{"formula": "LiMgCd6", "sg": "P-6m2", "xc": "r²SCAN", "L*": 93, "color coordinate a*": 1, "CIELAB yellow-blue coordinate b*": -1, "colour coordinate C* (CIELAB)": 1}
{"formula": "niobium monosulfide (NbS)", "sg": "I41md, No. 109", "xc": "r²SCAN", "L*": 76, "color coordinate a*": -7, "CIELAB yellow-blue coordinate b*": 0.00, "colour coordinate C* (CIELAB)": 7}
{"formula": "ordered Zr0.25Ti0.75", "sg": "Pmm2, No. 25", "xc": "r²SCAN", "L*": 83, "color coordinate a*": 1, "CIELAB yellow-blue coordinate b*": 3, "colour coordinate C* (CIELAB)": 3}
{"formula": "Pd4SnSb12", "sg": "Im-3", "xc": "r2SCAN+rVV10", "L*": 82, "color coordinate a*": -1, "CIELAB yellow-blue coordinate b*": -1, "colour coordinate C* (CIELAB)": 1}